[LDA] TiF2Br2 in Cmmm, +1% biaxial strain in the (010) plane: calculated electronic band gap = 0.36 eV
[HSE06@PBE] SrMg2As2 (strontium magnesium arsenide) in P-3m1: calculated electronic band gap = 2.02 eV